Calculated properties

Q: What does rev-vdW-DF2 give for the surface reaction SiBrCl(ads) → SiCl(ads) + Br(ads) on C49-TiSi2(021) with Si termination (lattice parameters a < c < b) (remark: not checked against measurements)?
A: The ΔE_r (each adsorbed species calculated separately) is -0.79 eV.

Task: estimate the r²SCAN result for hydrogen interstitial near the heterointerface of an amorphous HfO2 film on amorphous Al2O3 (2.3 Å into the amorphous HfO2 from interface 2, bonded to 1 O at charge +1, bonded to 2 Hf at charge -1) (remark: one site in one model; its depth differs with its charge; the same calculation in HSE06 missed its lab check).
Answer: thermodynamic charge-state transition energy (+1/-1) measured from the valence band top of amorphous HfO2 2.95 eV

Task: estimate the optB88-vdW//rev-vdW-DF2 result for Al(N(CH3)2)Cp adsorbed on Al-terminated Al3Ti(110) (remark: the same calculation in rev-vdW-DF2 missed its lab check).
Answer: formation energy referenced to solid Al and gas-phase CH4, NH3 and H2 5.14 eV

Q: What does scalar-relativistic PBE0 give for a single gas-phase pair of neutral Na and As atoms (lowest electronic state found, spin-unrestricted) (remark: unlike r2SCAN's)?
A: The net number of unpaired electrons at 1.6 Å is 0.00.

Task: estimate the RPBE//rev-vdW-DF2 result for the reaction CH3CHCH2* → CH2CHCH2* + H* on Ni(111).
Answer: activation energy from the adsorbed reactant 0.60 eV and saddle-point energy with respect to the gaseous reactant 0.55 eV

Task: estimate the GGA-PBEsol result for B segregated at the Σ3 (111)[1-10] symmetric tilt grain boundary in fcc Ir (one solute atom per 0.77 nm²) (remark: the same calculation in r2SCAN missed its lab check).
Answer: E_seg,min (from a bulk Ir interstitial site, negative if bound) 0.01 eV

Task: estimate the HSE result for a F–Al defect pair (F_i–Al_Hf) in monoclinic HfO2 [P21/c] (charge -1, spin 1/2, about C1 symmetry, nucleus: Hf with 7 O at 2.08 to 2.28 Å and 1 F at 2.12 Å, 2.19 Å from the atom with the most spin) (remark: this charge is never the stable one; the isotropic part lacks core polarization).
Answer: isotropic hyperfine coupling constant of ¹⁷⁷Hf -22.6 MHz and ¹⁷⁷Hf dipolar HFC A_dip (A∥ = A_iso + 2A_dip) -0.94 MHz

Q: What does PBEsol ΔSCF on r2SCAN+rVV10 geometries give for a surface In atom (bonded to 4 O, and to N of the adsorbate; 1.1 Å below the adsorbate-free surface's top heavy atom) beside intact adsorbed Sn(NMe2)4 on clean a-InGaZnO4 slab (coverage 0.86 per nm²) (remark: its lab check passed, but had no case like this; one small patch, and a learned potential made the glass)?
A: The In 3d5/2 BE shift from the substrate signal is -0.21 eV.

Q: What does ωB97M-V without VV10//ωB97X-D3(BJ) give for gaseous c-C4F6 (name: hexafluorocyclobutene)?
A: The electric dipole moment is 1.42 D and the electronic contribution to the mean static polarizability is 7.47 Å3.

Task: estimate the LAK result for monoclinic bismuth copper sulfide Bi7Cu4S12 [C2/m] (r2SCAN structure, axes b < c < a).
Answer: product of bulk resistivity and electron mean free path ρ_0λ (constant λ, conductivity averaged over directions) 87.7 ×10⁻¹⁶ Ω m²

Task: estimate the HSE06 on r2SCAN geometries result for Si (Fd-3m) with Tl on 1.56% of the Si sites (7.7×10²⁰ cm⁻³) (periodic array of neutral dopants, at the undoped r2SCAN lattice, no spin-orbit coupling) (remark: not checked against measurements; the mass is rough, as the band is strongly mixed).
Answer: band velocity renormalization v/v_undoped at the Fermi surface (corrected for Brillouin-zone folding) 0.97

Q: What does transition-state theory on ωB97M(2)//PBE0-D3(BJ) give for the gas-phase reaction SeH(NHtBu) → Se + tBuNH2 (remark: not checked against measurements; the products need a change of spin)?
A: The log10 of the high-pressure-limit rate constant in s⁻¹ at 200 °C is -2.8, the log10 of the high-pressure-limit rate constant in s⁻¹ at 300 °C is 0.0 and the log10 of the high-pressure-limit rate constant in s⁻¹ at 400 °C is 2.0.